ωB97M-V//r2SCAN+rVV10 with a CCSD(T) cluster correction run on β-Si3N4(0001) with 6.0 NH2 and 6.0 NH per nm², reaction N-H* + SiH3(NSi2H6) → N-SiH2(NSi2H6)* + H2 (first ligand exchange), 1.50 nm² cell (remark: not checked against measurements) finished: pre-reaction adsorption energy, negative when bound = -0.54 eV, energy of the separated products relative to the separated reactants = -0.81 eV, pre-desorption reaction energy, from separated reactants to adsorbed products = -0.75 eV
RPBE//r2SCAN+rVV10 run on clean 2×1 reconstruction of Si(001), using a four-dimer slab cell, reaction SiH2Cl2(g) → SiH2Cl* + Cl* (dissociative adsorption; the two halves go to facing atoms of two dimer rows) at whichever two nearby dimer atoms give the lowest path (bare Si and bare Si), 1.18 nm² cell (remark: not checked against measurements) finished: pre-reaction adsorption energy, negative when bound = 0.10 eV, energy change from the separated reactants to the product, at the best site located = -1.55 eV
HSE06-D3(BJ)//r2SCAN+rVV10 with a ωB97M-V cluster correction run on H-terminated Si0.5Ge0.5(100)-(2×1) with one H per dimer atom, etch step (*Ge)2(*GeH)Si(OH) + H2O(g) → (*Ge)2Si(OH)2 + *GeH2 (H2O breaking the Si-Ge dimer bond), at the Si that starts bonded to O at 1.66, Ge at 2.39, Ge at 2.39 and Ge at 2.46 Å, whose 2.46 Å bond breaks, 1.22 nm² cell (remark: not checked against measurements; one random arrangement of the alloy) finished: initial-state adsorption energy E_ad (negative for binding) = -0.42 eV, reaction energy from separated reactants to product = -1.04 eV
rev-vdW-DF2//r2SCAN+rVV10 run on Ge(111), with one H on each top Ge atom, etch step (*Ge)SiHF2 + HCl(g) → *GeH + SiHClF2(g) (HCl breaking the last Si-Ge back bond), 1.25 nm² cell (remark: not checked against measurements) finished: initial-state adsorption energy E_ad (negative for binding) = -0.19 eV, ΔE_rxn with reactants and products at infinite separation = -0.62 eV, energy change on forming the adsorbed products from the separated reactants = -0.80 eV, E_des of the gaseous product = 0.18 eV
RPBE//r2SCAN+rVV10 run on α-quartz SiO2(0001) with 9.7 geminal silanols per nm², etch step (*O)SiF3 + Cl2(g) → *OCl + SiClF3(g) (Cl2 breaking the last Si-O back bond; once the site has reacted with 1 HF), 1.44 nm² cell (remark: not checked against measurements) finished: initial-state adsorption energy E_ad (negative for binding) = 0.10 eV, ΔE_rxn with reactants and products at infinite separation = 0.97 eV, energy change on forming the adsorbed products from the separated reactants = 1.14 eV, E_des of the gaseous product = -0.17 eV
rev-vdW-DF2//r2SCAN+rVV10 run on unpassivated monoclinic ZrO2(-111) surface, reaction HfCl4 → HfCl3* + Cl* (dissociative adsorption), 1.33 nm² cell (remark: not checked against measurements) finished: pre-reaction adsorption energy, negative when bound = -2.88 eV, reaction energy relative to the separated reactants = -2.56 eV, energy change from the separated reactants to the product, at the best site located = -2.90 eV
HSE06-D3(BJ)//r2SCAN+rVV10 run on amorphous AlOF, ligand transfer F* + AlCl(CH3)2 → Cl* + AlF(CH3)2, which hands Cl to a top Al atom (originally bonded to 4 F and 2 O), 1.39 nm² cell (remark: not checked against measurements; one site of one small amorphous model; the starting site has a lower form) finished: binding energy of the reactant on the surface before reaction (negative if bound) = -1.71 eV, ΔE (separated reactants → separated products) = 0.18 eV, energy of the adsorbed product state with respect to the separated reactants = -1.99 eV, energy change on desorption of the gaseous product = 2.17 eV, reaction energy ΔE = E(separated products) − E(separated reactants), lowest-energy surface structure found = 0.05 eV
r2SCAN+rVV10 run on otherwise clean GaN(11-20), reaction H2O(g) + CH3* → OH* + CH4(g) (exchange with a surface group; the molecule's H atom bonds to the surface group's C atom, and the rest of the molecule stays on the surface) at a surface Ga atom, a neighbouring N bears H, 1.14 nm² cell (remark: not checked against measurements) finished: reactant E_ad (negative for exothermic adsorption) = -1.66 eV, reaction energy with reactants and products at infinite separation = -0.20 eV
ωB97M-V//r2SCAN+rVV10 run on amorphous InGaZnO4 with 6.9 OH/nm², reaction O-SnMe3* + H2O → O-SnMe2(OH)* + CH4 (co-reactant's ligand exchange; following O-H* + SnMe4 → O-SnMe3* + CH4; the grafted Sn is bonded to one O of the surface), 1.16 nm² cell (remark: not checked against measurements; one patch of a glass that a learned potential made) finished: pre-reaction adsorption energy, negative when bound = -0.79 eV, energy of the separated products relative to the separated reactants = -0.82 eV, pre-desorption reaction energy, from separated reactants to adsorbed products = -0.95 eV, ΔE_des of the gaseous product = 0.13 eV
r2SCAN+rVV10 run on β-phase ZrF4(-111), ligand transfer F* + SiHCl(CH3)2 → Cl* + SiHF(CH3)2, which hands Cl to a top Zr atom (originally bonded to 6 F), 1.80 nm² cell (remark: not checked against measurements) finished: binding energy of the reactant on the surface before reaction (negative if bound) = -0.65 eV, ΔE (separated reactants → separated products) = -0.12 eV, energy of the adsorbed product state with respect to the separated reactants = -0.56 eV, energy change on desorption of the gaseous product = 0.44 eV
HSE06-D3(BJ)//r2SCAN+rVV10 run on clean c(4×4)α-reconstructed GaAs(001) surface, reaction Al(CH3)3(g) → Al(CH3)2* + CH3* (dissociative adsorption; Al(CH3)2 goes to the As atom and CH3 to the Ga atom) at the two atoms of one dimer (bare Ga and bare As), the dimer is the middle one of its block, 1.28 nm² cell (remark: not checked against measurements) finished: pre-reaction adsorption energy, negative when bound = -1.11 eV, reaction energy relative to the separated reactants = -1.48 eV
rev-vdW-DF2//r2SCAN+rVV10 run on amorphous Ta2O5 with a surface OH density of 4.7 nm⁻², reaction O-H* + HfCl4 → O-HfCl3* + HCl (first ligand exchange), 1.27 nm² cell (remark: not checked against measurements; one patch of a glass that a learned potential made) finished: reactant E_ad (negative for exothermic adsorption) = -1.94 eV, net energy change from isolated reactants to isolated products at the most favorable site examined = -1.45 eV, pre-desorption reaction energy E_rxn (vs. separated reactants) = -1.60 eV
rev-vdW-DF2//r2SCAN+rVV10 run on bare NiO(100), etch step CHF3(g) → CHF2 (near the surface, with no covalent bond to it) + F (on 1 Ni) (CHF3 breaking its C-F bond), 1.38 nm² cell (remark: not checked against measurements; no Hubbard U) finished: binding energy of the reactant on the surface before reaction (negative if bound) = -0.23 eV
ωB97M-V//r2SCAN+rVV10 run on bare anatase TiO2(101), etch step Cl2(g) → Cl (on 1 O) + Cl (on 1 Ti) (Cl2 breaking its Cl-Cl bond), 1.16 nm² cell (remark: not checked against measurements) finished: binding energy of the reactant on the surface before reaction (negative if bound) = -0.44 eV, reaction energy from the separated reactants to the product = -0.03 eV
HSE06-D3(BJ)//r2SCAN+rVV10 run on bare Al2O3(0001) (α phase), reaction HfCl4 → HfCl3* + Cl* (dissociative adsorption), 1.37 nm² cell (remark: not checked against measurements) finished: pre-reaction adsorption energy, negative when bound = -4.62 eV, reaction energy relative to the separated reactants = -4.35 eV, energy change from the separated reactants to the product, at the best site located = -4.83 eV
RPBE//r2SCAN+rVV10 run on clean TiN(100), etch step *NH + HBr(g) → Br (on 1 Ti) + *NH-H (HBr splitting its H-Br bond; once the site has reacted with 1 HBr), 1.16 nm² cell (remark: not checked against measurements) finished: binding energy of the reactant on the surface before reaction (negative if bound) = -0.18 eV, reaction energy from the separated reactants to the product = -0.22 eV
rev-vdW-DF2//r2SCAN+rVV10 run on HfF4(100) slab, ligand transfer F* + Al(CH3)3 → CH3* + AlF(CH3)2, which hands CH3 to a top Hf atom (originally bonded to 6 F), 1.52 nm² cell (remark: not checked against measurements) finished: binding energy of the reactant on the surface before reaction (negative if bound) = -1.15 eV, ΔE (separated reactants → separated products) = 0.20 eV, energy of the adsorbed product state with respect to the separated reactants = -1.38 eV, energy change on desorption of the gaseous product = 1.58 eV
HSE06-D3(BJ)//r2SCAN+rVV10 run on clean In2O3(111), bixbyite (D5_3) structure, ligand transfer O* + BBr3 → O-BBr2* + Br*, which hands Br to a top In atom (originally bonded to 5 O), 1.78 nm² cell (remark: not checked against measurements) finished: binding energy of the reactant on the surface before reaction (negative if bound) = -3.12 eV
RPBE//r2SCAN+rVV10 run on unfunctionalized hexagonal La2O3(0001), etch step HBr(g) → Br (on 2 La) + H (on 1 O) (HBr splitting its H-Br bond, starting over La and O), 1.20 nm² cell (remark: not checked against measurements) finished: binding energy of the reactant on the surface before reaction (negative if bound) = 0.05 eV, reaction energy from the separated reactants to the product = -1.36 eV
rev-vdW-DF2//r2SCAN+rVV10 run on H-terminated Si(001)-(2×1) apart from the reaction site, with one Ga atom in the nearest equivalent top-layer site not bonded to the reaction site, reaction Ge2H6(g) → GeH3* + GeH3* (dissociative adsorption) at the two atoms of one dimer (bare Si and bare Si), no H on Ga, 2.36 nm² cell (remark: not checked against measurements) finished: pre-reaction adsorption energy, negative when bound = -0.61 eV, reaction energy relative to the separated reactants = -2.49 eV
rev-vdW-DF2//r2SCAN+rVV10 run on zinc-blende ZnS(110), with one H2S for each top Zn, a third of them split into SH and H, reaction S-H* + Hf(NMe2)4 → S-Hf(NMe2)3* + HNMe2 (first ligand exchange), 1.22 nm² cell (remark: not checked against measurements; the reference surface relaxed to a lower form) finished: pre-reaction adsorption energy, negative when bound = -0.75 eV, energy of the separated products relative to the separated reactants = -1.15 eV, reaction energy for the lowest-energy site found, between separated reactants and separated products = -1.27 eV, pre-desorption reaction energy, from separated reactants to adsorbed products = -1.66 eV, ΔE_des of the gaseous product = 0.51 eV
RPBE//r2SCAN+rVV10 run on 4H-SiC(0001), with one H on each top Si atom, reaction Si-H* + SiMe3(NMe2) → Si-SiMe3* + HNMe2 (ligand exchange on a hydrogen-ended surface), 0.98 nm² cell (remark: not checked against measurements; on the hexagonally stacked one of this polytype's two terraces) finished: pre-reaction adsorption energy, negative when bound = 0.24 eV, energy of the separated products relative to the separated reactants = 1.22 eV, pre-desorption reaction energy, from separated reactants to adsorbed products = 1.46 eV, ΔE_des of the gaseous product = -0.24 eV
rev-vdW-DF2//r2SCAN+rVV10 run on clean Ge(001)-(2×1), reaction PH3(g) → PH2* + H* (dissociative adsorption; PH2 goes to the Ge atom and H to the P atom) at the two atoms of one dimer (bare Ge and bare P), 2.56 nm² cell (remark: not checked against measurements; the adsorbed state is at another site) finished: pre-reaction adsorption energy, negative when bound = -0.87 eV